the reaction Ni(CH2CHCH2)2* → Ni(CH2CHCH2)* + CH2CHCH2* on Ni-terminated δ-Ni2Si(100) (axes b < a < c) precovered with 5.7 Cl per nm² (1.05 nm² cell) was studied in rev-vdW-DF2 (remark: the saddle has no imaginary mode on a rigid slab; close to its periodic image, so may depend on the cell's size), where its Ni–C distance in the transition state, breaking bond equals 2.62 Å, its net Bader charge of the adsorbate at the transition state equals -0.32 e and its zero-point vibrational energy correction to the forward reaction barrier equals 0.00 eV.

The iron–indium complex (Fe_{Ga}–In_{Ga}) in wurtzite gallium mononitride (#186) (charge +1, spin 2, about Cs symmetry, nucleus: Ga with 4 N at 1.93 to 1.99 Å, 3.16 Å from the atom with the most spin, mean of 2 alike) was studied in PBEsol on HSE06 geometries (remark: the isotropic part lacks core polarization), where its isotropic hf interaction constant a of ⁶⁹Ga equals 12.1 MHz and its ⁶⁹Ga anisotropic hyperfine parameter b (A∥ = a + 2b) equals 1.35 MHz.

Within optB88-vdW//rev-vdW-DF2, SiBr4* dissociation to SiBr3* + Br* at the (111) surface of molybdenum (remark: the same calculation in rev-vdW-DF2 missed its lab check; it probably has a faster way to split; no saddle, as the path falls straight to the products; a reactant or product has no intact minimum; further bonds break past the saddle) is found to have a highest energy on the proposed pathway, relative to the vapor-phase reactant of -0.74 eV.

Within transition-state theory on rev-vdW-DF2//r²SCAN+rVV10, the reaction Me* → CH2* + H* (ligand's decomposition on a metal; following CH4 → Me* + H) on adsorbate-free Al(111) (surface supercell of 1.10 nm²) is found to have a log10[k(100 °C)/s⁻¹] of -9.9, a log10[k(200 °C)/s⁻¹] of -5.2, a log10[k(300 °C)/s⁻¹] of -2.2 and a log10[k(400 °C)/s⁻¹] of 0.0.

An O atom (bonded to 3 In and 1 Ga; 2.55 Å from the defect) at interstitial H (charge +1; as a hydroxyl; nearest metals Ga at 2.4 Å, Zn at 2.4 Å, Zn at 2.6 Å, In at 2.6 Å and In at 2.7 Å) in amorphous In-Ga-Zn oxide (In:Ga:Zn = 3:2:1) was studied in DFT (r2SCAN) (remark: not checked against measurements; a learned potential made the glass; without the cell's charged background, about 0.2 eV higher per unit of positive charge; with the core hole its sign may differ), where its initial-state O 1s core-level binding energy shift relative to the O average in the defect-free film equals 0.33 eV and its ΔE_B(O 1s, initial state) with respect to the same site in the defect-free cell equals 0.18 eV.

Within LAK on r²SCAN geometries, a Zn atom (bonded to 4 O; 3.36 Å from the defect) at interstitial H (charge -1; as a hydroxyl; nearest metals Zn at 2.3 Å, Zn at 2.4 Å, Ga at 2.7 Å, Zn at 2.9 Å and Ga at 3.0 Å) in amorphous oxide with a metal composition of In:Ga:Zn = 2:1:3 (remark: such values missed their lab check; a learned potential made the glass; it may ionize in a larger cell; metals trap two of the electrons, and in HSE06 such forms are almost never as stable as charge +1) is found to have a ⁶⁷Zn NMR quadrupolar coupling parameter C_Q of 13.8 MHz.

N2O* dissociation to N2* + O* on CO/Rh(111) with 9.9 CO species/nm² (A = 1.01 nm²) was studied in harmonic transition-state theory on r²SCAN+rVV10//rev-vdW-DF2 (remark: the same calculation in rev-vdW-DF2 missed its lab check on clean surfaces' barriers; the saddle is mainly another motion than the bond's breaking; the slab's lower magnetic state isn't used), where its log10 k_fwd (s⁻¹) at 200 °C equals 2.8, its log10 k_fwd (s⁻¹) at 300 °C equals 4.4, its log10 k_fwd (s⁻¹) at 400 °C equals 5.5, its lg(k_rev/s⁻¹) at 300 °C, site-normalised, unit coverages equals -12.8 and its log10 of the reactive uptake coefficient at 300 °C, excluding site blocking by the layer equals -5.0.

polar orthorhombic (Pca21) Hf0.5Zr0.5O2 with La on 6.25% of the cation sites, Gd on 6.25% of the cation sites and compensating vacancies on 3.12% of the O sites (stress-free, one quasi-random Hf14Zr14La2Gd2O62 cell, uniform polarization reversal with oxygen crossing the cation planes, through Pbcm) was studied in r²SCAN+rVV10 (remark: not checked against measurements), where its ΔE_sw (switching barrier) equals 158.1 meV per formula unit, its total energy change on polarization reversal with the dopant configuration frozen equals 37.1 meV per formula unit and its c-axis spontaneous polarization, half the polarization change on switching equals 69.4 μC cm⁻².

CH2CCHCCH on Al/Cu-terminated η2-CuAl(001) (axis setting b < c < a) was studied in detailed balance with unit sticking on r²SCAN+rVV10//rev-vdW-DF2 (remark: the same calculation in rev-vdW-DF2 missed its lab check on binding energies), where its lg(k_des/s⁻¹) at T = 200 °C equals -12.4, its lg(k_des/s⁻¹) at T = 300 °C equals -6.8 and its lg(k_des/s⁻¹) at T = 400 °C equals -2.9.

The nitrogen–sodium complex (N_{O}–Na_{i}) in alpha-quartz silicon(IV) oxide (q = -1, S = 1/2, approximately C1 symmetry) was studied in r²SCAN on HSE06 geometries (remark: this charge is never the stable one), where its spin population summed over all N atoms equals 0.00 electrons, its spin population summed over all Na atoms equals 0.12 electrons, its spin population summed over all O atoms equals 0.40 electrons and its spin population summed over all Si atoms equals 0.47 electrons.

Within hybrid DFT (HSE06), a manganese atom occupying a hafnium lattice site (Mn_{Hf}) in hafnium zirconate (#7) (polar orthorhombic phase, Hf and Zr in alternate (001) planes, charge 0, spin 3/2, about C1 symmetry, nucleus: O with 1 Mn at 1.92 Å, 1 Hf at 2.23 Å and 1 Zr at 2.24 Å, 1.92 Å from the atom with the most spin) is found to have a smallest-magnitude principal value of the ¹⁷O hyperfine tensor of -2.54 MHz, an intermediate-magnitude principal value of the ¹⁷O hyperfine tensor of -6.14 MHz, a ¹⁷O A-tensor eigenvalue of largest magnitude of 11.4 MHz and a core correction A_1c to the ¹⁷O Fermi-contact hyperfine coupling of -0.58 MHz.

Within DD-PBE0 on HSE06 geometries, the calcium–gallium complex (Ca_{Al}–Ga_{Al}) in α-aluminum(III) oxide (#167) (charge 0, spin 1/2, about C1 symmetry, nucleus: Al with 6 O at 1.85 to 1.97 Å, 1.87 Å from the atom with the most spin) is found to have a ²⁷Al C_Q of -1.47 MHz and an atomic spin population (Voronoi partitioning) of -0.005 electrons.

The aluminum–fluorine complex (Al_{Si}–F_{i}) in 4H-carborundum (4H polytype, charge -1, spin 1/2, on the hexagonal site of Si, about C1 symmetry, nucleus: F with 1 Al at 1.77 Å and 1 Si at 1.83 Å, part of the defect, 2.21 Å from the atom with the most spin) was studied in r²SCAN on HSE06 geometries (remark: this charge is never the stable one), where its atomic spin population (Voronoi partitioning) equals 0.064 electrons.

Within RPBE//r²SCAN+rVV10, the etch step CF3I(g) → CF2 (on 1 Al) + F (on 1 Al) + I (on 1 Al), where the CF2 is held only through its F, with no bond from its C to the surface (CF3I breaking its C-I bond) on uncovered AlN (10-10) crystal face (in-plane cell area of 0.93 nm²) (remark: not checked against measurements; a far lower form of the product probably exists) is found to have a backward barrier of 0.73 eV.

a shorted capacitor of polar (Pca21) HfO2 (001) between CoAl(110) electrodes (8 cation planes thick, CsCl-type CoAl strained to fit the film, abrupt single-domain model, polarization counted from cubic fluorite) was studied in PBEsol on r²SCAN+rVV10 geometries (remark: the same calculation in HSE06 missed its lab check; the electrode is strained by up to 7.3%), where its Schottky barrier for holes Φ_Bp (P toward the contact) equals 1.89 eV.

The hafnium–vacancy complex (Hf_{In}–Va_{In}) in bixbyite diindium trioxide (charge -1, spin 1/2, on the In site with 6 O at a mean 2.18 Å and the In site with 6 O at a mean 2.19 Å, about C1 symmetry, nucleus: Hf with 6 O at 1.97 to 2.24 Å, part of the defect, 5.39 Å from the atom with the most spin) was studied in DD-PBE0 on HSE06 geometries (remark: this charge is never the stable one; the isotropic part lacks core polarization), where its Hf-177 isotropic HFCC equals -0.03 MHz and its dipolar ¹⁷⁷Hf hyperfine coupling constant T (A∥ = a_iso + 2T) equals 0.02 MHz.

Within r²SCAN-D4//ωB97X-D3(BJ), gaseous BCl2(hmds) (name: (bis(trimethylsilyl)amino)dichloroborane) (remark: not checked against measurements) is found to have an adiabatic ionisation energy of 8.16 eV.

an Y atom inserted into amorphous SiOCN containing 11% H (q = +3 e, Fermi level in mid-gap, arithmetic mean over the global-minimum sites of the cells) was studied in r²SCAN+rVV10 on r²SCAN geometries (remark: not checked against measurements; the glass is a bond-switching model; the glass settled further in some cells), where its solution energy with bulk yttrium as the reference state equals 1.15 eV and its insertion energy relative to an isolated Y atom equals -3.19 eV.

The reaction O-H* + SnH4 → O-SnH3* + H2 (first ligand exchange) on hydroxylated rutile SnO2(110), with 4.7 terminal OH and 4.7 bridging OH per nm² (1.29 nm² cell) was studied in transition-state theory on ωB97M-V//r²SCAN+rVV10 (remark: r2SCAN+rVV10 missed its lab check on barriers; sensitive to the slab's thickness), where its log10 k_ads→TS (k in s⁻¹) at 300 °C equals 1.8 and its log10 k_ads→TS (k in s⁻¹) at 400 °C equals 3.3.

Within RPBE//r²SCAN+rVV10, the ligand transfer F* + BBr3 → Br* + BFBr2, which hands Br to a top In atom (originally bonded to 6 F) on (01-12) facet of InF3 (cell area 1.17 nm²) (remark: not checked against measurements) is found to have an adsorption energy of the reactant in the initial state, negative when bound of -0.71 eV, a ΔE (separated reactants → separated products) of -0.99 eV and an energy change from the separated reactants to the products as adsorbed, desorption not included of -0.46 eV.

Within optB86b-vdW on r²SCAN geometries, dissolved Rh in zirconium(IV) carbide (#225) (element-rich limits at μ_i = μ_i(pure element) or where a vacancy formation energy reaches zero, other compounds neglected) (remark: the same calculation in r2SCAN missed its lab check; this route is in doubt) is found to have an activation energy for Zr-vacancy-mediated diffusion at equilibrium under Zr-rich conditions, referenced to the most stable site of 11.55 eV and a Q (V_Zr mechanism, equilibrium, C-rich, from the most stable site) of 9.85 eV.

Within rev-vdW-DF2, SiH3N(CH3)2(ads) → N(CH3)2(ads) + SiH3(ads) on Si-terminated MoSi2(112) (tetragonal phase) precovered with 1.8×10¹⁴ C6H6 per cm² (A = 1.65 nm²) (remark: this method missed its lab check on clean surfaces' barriers; an adsorbed state may be short-lived; the barrier may be too high, as the path starts above the reactants' lowest state; the surface itself rearranges) is found to have a reaction barrier measured from the adsorbed reactant of 1.03 eV.

An O atom (in C11H10Co2O5; bonded to C, and to 2 W of the surface) of the adsorbed product of the step CCTBA → CO* + C11H10Co2O5* (CCTBA dissociates at its Co-C bond) on bare W(110) (coverage 0.88 per nm²) was studied in r²SCAN ΔSCF on r²SCAN+rVV10 geometries (remark: not checked against measurements; the product may have lower forms), where its ΔE_B(O 1s) + Φ(adsorbate-free surface), relative to gaseous Co2(CO)6(HC≡CtBu), O bonded to C equals -3.20 eV, its initial-state part of the O 1s shift (relative to O bonded to C in gaseous CCTBA, after adding the adsorbate-free surface's work function) equals -0.23 eV and its final-state (screening) part of the O 1s shift (relative to O bonded to C in gaseous CCTBA, after adding the adsorbate-free surface's work function) equals -2.97 eV.

Within DFT (r2SCAN), a free-standing 0.42 nm diameter [100] nanowire of zirconium disilicide (#63) (3 atoms/cell, cell formula ZrSi2) (remark: magnetic here, unlike the bulk, perhaps spuriously; another spin state competes) is found to have a Fermi-level DOS per atom of 0.584 states/(eV atom).